the reaction Sc(MeCp)3* → Sc(cyclo[C(CH2)CHCHCHCH])(MeCp)2* + H* on Al/Sc-terminated Al3Sc(111) precovered with 15.3 Al per nm² (2.03 nm² cell) was studied in rev-vdW-DF2 (remark: this method missed its lab check on clean surfaces' barriers; the surface itself rearranges), where its E_TS − E_IS, with the adsorbed reactant as initial state equals 1.07 eV and its transition-state energy referenced to the vapor-phase reactant equals -0.37 eV.
A barium-for-dysprosium substitution in Dy₂O₃ (dysprosium oxide) (Ia3̄, No. 206) (at the 8a Wyckoff position with 6 O nearest neighbours, average distance 2.28 Å) was studied in HSE06, where its shortest Ba–O bond length, q = +1 equals 2.54 Å, its off-center displacement of Ba (charge state +1) equals 0.16 Å, its shortest Ba–O bond length, q = -1 equals 2.53 Å and its off-center displacement of Ba (charge state -1) equals 0.01 Å.
A lead-for-zirconium substitution in m-ZrO₂ (charge +1, spin 1/2, about C1 symmetry, nucleus: O with 3 Zr at 2.06 to 2.14 Å, 4.94 Å from the atom with the most spin) was studied in HSE06, where its atomic p spin population ρ_p (PAW sphere) equals 0.019 electrons.
The recoil ejection of ZnCl from the surface of initially clean a-InGaZnO₄ carrying 7.7 HCl per square nanometre (ZnCl (bridging ligands included) given a 5.208 eV kick normal to and out of the surface, 1 Zn-O, 2 Zn-Cl and 1 Cl-Zn bonds to the surface, Zn lying 0.91 Å below the top atom, 1.16 nm² lateral cell, 0 K, one MD run) was studied in r²SCAN molecular dynamics (remark: may be off, as the trajectory didn't conserve energy well; a learned potential made the glass), where its angle between the ZnCl₂ velocity and the surface normal at the moment of escape equals 46 degrees, its in-plane centre-of-mass kinetic energy of the ZnCl₂ group as it comes free equals 0.23 eV, its E_kin (rot. + vib.) of the outgoing ZnCl₂ as it escapes the surface equals 0.31 eV, its instantaneous kinetic energy of the substrate atoms as the ZnCl₂ breaks clear equals 1.17 eV and its maximum substrate atom displacement at the moment of ZnCl₂ escape equals 1.82 Å.
Within LAK on r²SCAN geometries, a Ga atom (bonded to 6 O; to 5 O without the defect; 3.88 Å from the defect) at an O vacancy holding one H (charge -1; as H on metal; the missing O was bonded to 3 In and 1 Ga; nearest metals Ga at 1.8 Å, In at 2.2 Å, In at 2.4 Å, In at 2.7 Å and Ga at 2.8 Å) in amorphous In-Ga-O with In:Ga = 1:2 (remark: such values missed their lab check; a learned potential made the glass; metals trap two of the electrons, and in HSE06 such forms are almost never as stable as charge +1; includes a lasting rearrangement of the glass) is found to have a ⁷¹Ga QCC (C_Q) of -10.7 MHz.
Within B2GP-PLYP-D3(BJ)//ωB97X-D3(BJ), the gas-phase dissociative electron attachment e⁻ + SeMe(OtBu) → SeMe⁻ + OtBu (remark: not checked against measurements) is found to have a 0 K thermochemical limit for the reaction of 0.67 eV.
Within r²SCAN+rVV10, the reaction O-H* + O-SnMe3* → (O)2SnMe2* + CH4 (later ligand exchange; following O-H* + SnMe4 → O-SnMe3* + CH4; the grafted Sn is bonded to one O of the surface) on hydroxylated rutile SnO₂(110) with 4.7 on-top OH and 4.7 bridging OH per square nanometre (periodic surface cell, 1.29 nm²) (remark: sensitive to the slab's thickness) is found to have a ΔZPE‡ of -0.13 eV and a change in zero-point energy on reaction to the separated products of -0.05 eV.
the protonolysis reaction SiH₂I₂(g) + HBr(g) → SiHBrI₂(g) + H₂(g) was studied in CCSD(T)//ωB97X-D3(BJ) (remark: the same calculation in ωB97M-V missed its lab check on activation energies; its basis overbinds saddles with such heavy atoms, so the barrier is probably too low), where its Δ‡H at 298 K (singlet PES, referenced to separated reactants) equals 158.6 kJ mol⁻¹.
Within r2SCAN, boron in an interstitial position in WN (tungsten nitride) (Pm3̄m, No. 221) (lowest-energy site, B coordinated by 6 W) (remark: rough, from a coarse k-mesh) is found to have a relaxation volume of 5.3 Å^3.
One impact of a neutral 35 eV Ar atom on GaN(0001) surface with Cl at three-quarter coverage with respect to the top Ga layer (normal impact, in-plane distance from the aim point 1.42 Å for Cl (height 1.8 Å) and 0.16 Å for Ga (depth 0.1 Å), sample at 0 K, depths referenced to the topmost host atom, negative outward) was studied in r²SCAN molecular dynamics (remark: the total energy wasn't well conserved; one trajectory, not a mean), where its kinetic energy (KE) of the substrate atoms at a simulation time of 34.6 fs equals 8.63 eV, its kinetic energy (KE) of the substrate atoms at a simulation time of 39.3 fs equals 9.78 eV, its kinetic energy (KE) of the substrate atoms at a simulation time of 58.1 fs equals 16.25 eV, its kinetic energy (KE) of the substrate atoms at a simulation time of 108.5 fs equals 8.49 eV, its kinetic energy (KE) of the substrate atoms at a simulation time of 147.5 fs equals 11.34 eV and its kinetic energy (KE) of the substrate atoms at a simulation time of 172.2 fs equals 11.77 eV.
Within PBEsol on r²SCAN+rVV10 geometries, a free-standing (101) film of 8 cation layers cut from polar orthorhombic (Pca21) HfO2 (polar axis c, 1×2 cell, with 3 × (OH⁻ added on the positive face and H⁺ added on the negative face) per 73 Å² cell) (remark: not checked against measurements; includes the effect of the field from its faces' net charge; the bare film is only metastable) is found to have a H₂O adsorption energy per pair of charges placed on the faces, relative to the clean slab (negative if exothermic) of -2.571 eV.
Within HSE06 ΔSCF on r²SCAN geometries, a Ga atom (with a share of the trapped electrons; neighbours O at 1.87, 1.97 and 2.02 Å; nearest metal Ga at 2.54 Å; 1.78 Å from the defect) at an O vacancy holding one H (charge -1; as H on metal; the missing O was bonded to 2 Ga and 1 Zn; nearest metals Ga at 1.4 Å, Ga at 1.8 Å, Zn at 2.8 Å, Ga at 3.2 Å and Ga at 3.3 Å) in amorphous Ga-Zn-O with Ga:Zn = 5:1 (remark: not checked against measurements; a learned potential made the glass; metals trap two of the electrons; without the cell's charged background, about 0.2 eV higher per unit of positive charge) is found to have a gallium 2p core-level binding energy minus its mean value in the film without defects of -0.49 eV.
Within transition-state theory with Eckart tunneling on PW6B95-D3(BJ)//ωB97X-D3(BJ), the gas-phase ligand exchange RhCl3 + SiH2Cl2 → RhHCl2 + SiHCl3 (remark: not checked against measurements; in ωB97M-V at 300 °C it's limited by collisions, so only an upper bound; a ground state's spin is unsure; needs a change of spin, so may be far slower; overstated, as the saddle lies below the reactants; a second search found a slower path, over a saddle) is found to have a log10 of the high-pressure rate constant k_∞ (cm³ molecule⁻¹ s⁻¹) on the singlet potential energy surface at T = 100 °C of -9.6, a log10 of the high-pressure rate constant k_∞ (cm³ molecule⁻¹ s⁻¹) on the singlet potential energy surface at T = 200 °C of -9.5, a log10 of the high-pressure rate constant k_∞ (cm³ molecule⁻¹ s⁻¹) on the singlet potential energy surface at T = 300 °C of -9.7 and a log10 of the high-pressure rate constant k_∞ (cm³ molecule⁻¹ s⁻¹) on the singlet potential energy surface at T = 400 °C of -10.3.
the pre-reactive complex for gas-phase ligand exchange between Ta(CH₃)₃Cl₂ and AlCl₃ to form Ta(CH₃)₂Cl₃ and Al(CH₃)Cl₂ (spin multiplicity 1) was studied in ωB97X-D3(BJ), where its entropy relative to the separated reactants at 298 K and 1 bar equals -181.1 J/(mol K), its Cl···Al separation in the additional bonding contact between the reactants equals 2.25 Å, its Cl-Al Mayer bond order (extra bond between the reactants) equals 0.70 and its Hirshfeld charge of the first reactant fragment equals 0.18 e.
Within RPBE//rev-vdW-DF2, atomic nitrogen adlayer on the θ-CuAl₂(101) surface with Al/Cu termination (cell cross-section 1.41 nm^2) (remark: not checked against measurements; the surface itself rearranges; lies above a mixture of thinner and denser layers in rev-vdW-DF2) is found to have a mean energy of formation per adsorbate from N₂(g) at 8.5 per nm² of -0.52 eV.
Within ωB97M(2) with measured sublimation enthalpies and rev-vdW-DF2's formation energy of the solid, the reaction 3 MoBr4(g) + 5 SiH3CH3(g) → Mo3Si(s) + 4 SiHBr3(g) + 11/2 H2(g) + 5 CH3(g) (remark: the same calculation in ωB97M-V missed its lab check) is found to have a reaction enthalpy ΔH at T = 298 K of 0.59 eV.
The He–vacancy complex in Co (Fm3̄m, No. 225) (FM, He coordinated by 12 Co) was studied in RPBE (remark: rough, from a coarse k-mesh), where its relaxation volume equals 1.3 Å^3.
An O atom (bonded to 2 Ga and 1 Zn; 2.60 Å from the defect) at an O vacancy holding one H (charge +1; as H on metal; the missing O was bonded to 2 Ga and 1 Zn; nearest metals Ga at 1.8 Å, Ga at 1.9 Å, Zn at 2.6 Å, Zn at 2.9 Å and Ga at 3.3 Å) in amorphous Ga-Zn oxide (Ga:Zn = 1:1) was studied in HSE06 on r²SCAN geometries (remark: such values missed their lab check; a learned potential made the glass), where its ¹⁷O NMR quadrupolar coupling parameter C_Q equals 3.69 MHz.
An ordered monolayer of the thiol C6H6S (R-SH → RS* + H*, R = phenyl, H* on a surface anion) on adsorbate-free hexagonal-phase La₂O₃(0001) (4.99 molecules/nm², 2 per cell) was studied in rev-vdW-DF2 (remark: this kind of calculation missed its lab check; such tilts were far too large; includes a rearrangement of the surface), where its mean chain tilt from the substrate normal equals 28.5 degrees.
Vacancy-mediated iridium diffusion in TiSi₂ (titanium silicide) (Fddd, No. 70) (starting from Ir_Si + V_Si, lowest-energy pair with Ir moved to the Ti site, axes a < b < c) was studied in optB86b-vdW on r²SCAN geometries (remark: not checked against measurements; activation energies built on it missed their lab check), where its migration barrier in all three dimensions equals 1.28 eV and its highest saddle-point energy for solute jumps, relative to the most stable solute–vacancy pair equals 1.32 eV.
Within HSE06 on r²SCAN geometries, an In atom (bonded to 6 O at 2.05 to 2.40 Å) in amorphous indium gallium zinc oxide with an atomic ratio of In:Ga:Zn = 3:2:1 (sample 4, generated by quenching, no defect introduced) (remark: such values missed their lab check, which had only other elements; a learned potential made the glass) is found to have a ¹¹⁵In quadrupolar coupling constant C_Q of -247 MHz.
Within r²SCAN on HSE06 geometries, a silver-for-indium substitution in c-In₂O₃ (charge +1, spin 1/2, on the In site with 6 O at a mean 2.18 Å, about Ci symmetry) is found to have a total spin population on the Ag atoms of 0.30 electrons, a total spin population on the In atoms of -0.01 electrons and a total spin population on the O atoms of 0.71 electrons.
The etch step (*N)2(*NH)Si(OH) + HF(g) + H2O(g) → (*N)2SiF(OH)···*NH2 + H2O(g) (HF adding across the Si-N back bond (to *NH), with H2O as the proton's relay) on (0001) face of beta-Si₃N₄ carrying 6.0 NH₂ and 6.0 NH groups per square nanometer (supercell cross-section 1.50 nm²) was studied in r²SCAN+rVV10 (remark: not checked against measurements; a proton is already shared or passed in the adsorbed state), where its simultaneous adsorption energy of both reactant molecules (below zero when bound) equals -1.41 eV.
Within HSE06, the complex formed by hydrogen in an interstitial position and a lanthanum-for-hafnium substitution in zircon-type HfSiO₄ (charge +1, spin 1/2, about C1 symmetry, nucleus: Si with 4 O at 1.60 to 1.65 Å, 1.65 Å from the atom with the most spin) (remark: the defect's images may have set the spin's place; the isotropic part lacks core polarization) is found to have a ²⁹Si Fermi contact term of 24.4 MHz and a b(²⁹Si) (A∥ = a + 2b) of -0.97 MHz.
Within harmonic transition-state theory on rev-vdW-DF2, the reaction SiClCH3* → CH3* + SiCl* on Mo/Si-terminated tetragonal MoSi2(110) (remark: this method missed its lab check on barriers) is found to have a decadic logarithm of the forward rate coefficient in s⁻¹ at 200 °C of 2.3, a decadic logarithm of the forward rate coefficient in s⁻¹ at 300 °C of 4.1, a decadic logarithm of the forward rate coefficient in s⁻¹ at 400 °C of 5.4 and a common logarithm of the rate constant of the back reaction in s⁻¹ per site, at 300 °C and unit coverages of 8.9.
a 6-layer stack of WSe₂ in AbA BcB AbA BcB CaC AbA stacking (stacking listed bottom to top, anions in uppercase) was studied in HSE06 on r²SCAN+rVV10 geometries (remark: not checked against measurements), where its vacuum-aligned VBM at Γ (upper-side vacuum) equals -5.309 eV, its proportion of the valence-band-edge state localised in layer 1 from the bottom equals 1 %, its proportion of the valence-band-edge state localised in layer 2 from the bottom equals 5 %, its proportion of the valence-band-edge state localised in layer 3 from the bottom equals 14 %, its proportion of the valence-band-edge state localised in layer 4 from the bottom equals 30 % and its proportion of the valence-band-edge state localised in layer 5 from the bottom equals 37 %.
Within HSE06, a vacant oxygen site near the boundary between amorphous SiO₂ and the (010) face of β-phase Ga₂O₃ (4.3 Å deep in the a-SiO₂ layer measured from interface 1, bonded to 2 Si) (remark: one site in one model; a nearby site is lower; a lower state of another sort isn't counted; not converged with the cell's size; this method missed its lab check; includes rebonding) is found to have a mass-weighted structural difference between the equilibrium geometries in charge states +2 and 0 of 19.5 amu^½ Å.
Within transition-state theory on ωB97M-V//r²SCAN+rVV10, the ligand transfer F* + HBr → Br* + HF, which hands Br to a top Zr atom (originally bonded to 6 F) on (100) surface of β-ZrF₄ (1.54 nm^2 surface supercell) (remark: r2SCAN+rVV10 missed its lab check on barriers; a barrierless path may exist; the products lie above the transition state) is found to have a log10 of the rate per empty site in s⁻¹ for gas-phase reactant at 1 Torr crossing the barrier at 150 °C of 0.6, a log10 of the rate per empty site in s⁻¹ for gas-phase reactant at 1 Torr crossing the barrier at 250 °C of 0.8, a log10 of the rate per empty site in s⁻¹ for gas-phase reactant at 1 Torr crossing the barrier at 350 °C of 1.1, a lg(k/s⁻¹) at 150 °C, reactant already adsorbed of 4.9, a lg(k/s⁻¹) at 250 °C, reactant already adsorbed of 6.4 and a lg(k/s⁻¹) at 350 °C, reactant already adsorbed of 7.4.
a 4-atom Zn cluster on Al(111) (lowest form found, unreacted with the surface) was studied in RPBE (remark: the same calculation in r2SCAN+rVV10 missed its lab check), where its average adatom–adatom binding energy per atom of the cluster, isolated-adatom reference (positive = attractive) equals 0.19 eV, its ΔE for detaching one adatom to infinite separation on the surface equals 0.29 eV, its E/atom above the bulk metal equals 0.13 eV, its binding energy per atom relative to free atoms (positive = bound) equals 0.61 eV and its fragmentation energy into adsorbed clusters of 2 and 2 atoms equals 0.41 eV.
An O atom (neighbours Zn at 1.94 Å (which has 4 O), Zn at 2.03 Å (5 O), In at 2.11 Å (5 O), Zn at 2.11 Å (3 O); 2.76 Å from the defect) at interstitial H (charge -1; as H on metal; nearest metals Zn at 1.6 Å, Zn at 1.9 Å, In at 2.2 Å, Zn at 3.0 Å and In at 3.4 Å) in amorphous In-Zn-O with In:Zn = 1:2 was studied in r2SCAN (remark: such values missed their lab check; a learned potential made the glass; usually not the lowest form at this charge; the sign means little, as η is near 1), where its ¹⁷O NMR quadrupolar coupling parameter C_Q equals -2.74 MHz and its electric field gradient asymmetry parameter equals 0.91.
the aqueous cleavage of the Zn-S bond of Zn(OH)(H2O)2-SH (a cluster model of ZnS) by acid hydrolysis with H3O⁺ (3 further explicit waters, etchant at 1 mol/L, hydrolysis) was studied in LC-ωPBE-D3(BJ)/SMD//B3LYP-D4 (remark: this method missed its lab check; the change with temperature is unreliable; the metal has fewer neighbors than in many solids, so may react far more easily than its film; the metal may hold too few waters; ωB97M-V's barriers on metals are below measured ones), where its lg(k/s⁻¹) per bond from Eyring theory at 80 °C and c(etchant) = 1 mol/L equals 3.2 and its lg(k/s⁻¹) per bond from Eyring theory at 160 °C and c(etchant) = 1 mol/L equals 5.1.
an extra Mn atom in hydrogenated amorphous silicon carbonitride (SiCN:H) with 39% H (Fermi level at mid-gap) was studied in PBEsol on r²SCAN geometries (remark: not checked against measurements; the glass is a bond-switching model; no lower charge was tried), where its most stable charge state equals 0.00 e.